non-crystalline InGaZnO4, H atom (neighbours Zn at 1.80 Å (which has 3 O), Ga at 1.83 Å (4 O), In at 2.27 Å (5 O); nearest O at 2.53 and 2.53 Å) at an O vacancy holding one H (charge +1; as H on metal; the missing O was bonded to 1 In, 1 Ga and 1 Zn; nearest metals Zn at 1.9 Å, Ga at 2.0 Å, In at 2.2 Å, Ga at 2.6 Å and Ga at 2.9 Å) by HSE06 on r2SCAN geometries (remark: such values missed their lab check, which had only other elements; a learned potential made the glass) -> ²H C_Q 0.043 MHz, quadrupole asymmetry parameter η 0.70
diamond-cubic Ge (Fd-3m), O on Ge's site, charge -2, O relaxed off the site, like an interstitial beside a vacancy, no free-carrier scattering, 1e20 defects/cm³ by r2SCAN + T-matrix and Boltzmann transport (remark: this method missed its lab check on dopants that give free carriers; rough, as its electronic state depends on the k-points; rough, as an atom is too loosely held to be harmonic; sensitive to a small gap between the defect's levels) -> lattice contribution to thermal conductivity at 300 K including boundary scattering with L_b = 20 nm 5.58 W/mK, lattice contribution to thermal conductivity at 300 K including boundary scattering with L_b = 100 nm 9.07 W/mK, lattice contribution to thermal conductivity at 300 K including boundary scattering with L_b = 1000 nm 12.9 W/mK
zincblende Ge0.5Si0.5, Be-for-Ge substitution, ordered model, q = -2, n_def = 1×10²⁰ cm⁻³, without phonon-carrier scattering by r2SCAN + T-matrix and Boltzmann transport (remark: this method missed its lab check on dopants that give free carriers; the real, disordered material conducts heat much less well) -> lattice thermal conductivity suppression (1 − κ_L/κ_L,0) at 300 K 38 %, increase in thermal resistivity at 300 K 4.9 m K/kW
H loss from CH3CH2CH2CH2* to give CH3CH2CH2CH* and H* on Si-terminated C49-TiSi2(021) (a axis shortest, b axis longest) by optB88-vdW//rev-vdW-DF2 (remark: the same calculation in rev-vdW-DF2 missed its lab check) -> energy barrier for the surface reaction from the adsorbed initial state 0.97 eV